DFT results

formula, symmetry, case, theory, remark, surface energy [J/m2]
tetragonal Ti3Mn2In (001) surface, P4/mmm, no spin, r2SCAN, -, 1.43
orthorhombic MnAlSbO5 (101) surface, Pbam, -, r²SCAN+U, -, 0.73
monoclinic CaLaMgTaO6 (100) surface, P21, -, r2SCAN, -, 1.38
monoclinic BaSrLuBiO6 (010) surface, Pc, -, r2SCAN, -, 1.24
tetragonal PdCu5Al2 (103) surface, P4/mmm, -, r2SCAN, -, 1.59
tetragonal Li2Cu3 (105) surface, I4/mmm, -, r2SCAN, -, 1.05
trigonal CaMg2Bi2 (0001) surface, P-3m1, -, r2SCAN, -, 0.54
orthorhombic EuDyCuS3 (100) surface, Pnma, -, r²SCAN+rVV10, -, 0.94
orthorhombic LuMgCrS4 (110) surface, Imma, -, r2SCAN, -, 0.58
monoclinic Cu2ZnSiTeSe3 (22-3) surface, Cm, -, r2SCAN, -, 0.42
triclinic Al11O15N (001) surface, P1, -, r2SCAN, may be polar, 1.72
Lu2WO6, P2/c, (11-1) surface, r2SCAN, -, 1.20
triclinic BaSrCeZrO6 (11-2) surface, P-1, -, r2SCAN, -, 1.08
monoclinic ZnCrF5 (10-1) surface, C2/c, -, r²SCAN+U, -, 0.64
Sc4SnN3, P63/mmc, (0001) surface, r2SCAN, -, 1.99
tetragonal In2SbTe (110) surface, P4/mmm, -, r²SCAN+rVV10, -, 0.42
tetragonal HgSnAs2 (312) surface, I-42d, -, r²SCAN+rVV10, -, 0.64
orthorhombic CrPt5 (111) surface, Cmmm, -, r2SCAN, -, 2.05
CaCuGa4, Cmcm, (150) surface, r2SCAN, -, 0.88
trigonal NaAsTeO6 (0001) surface, P-31c, -, r2SCAN, may be polar, 1.04
Ag5Al3, Amm2, (122) surface, r2SCAN, -, 1.01
monoclinic Lu2ZrO5 (10-1) surface, C2/c, -, r2SCAN, -, 1.28
tetragonal ZnBeTe2 (112) surface, P-4m2, -, r²SCAN+rVV10, -, 0.49
G-phase Nb6Ni16Si7 (210) surface, -, no spin, r2SCAN, -, 2.73